Simulation summary

CoGeTe$_2$ [C2/m, no. 12] was studied in LDA, where its volume equals 20.0 Å³ per atom.
Within LDA, HfTa [P4/mmm, no. 123] is found to have a density of states within about 0.2 eV of the Fermi level of 1.364 states/eV per atom and a mean Fermi velocity of 4.488 10⁵ m/s.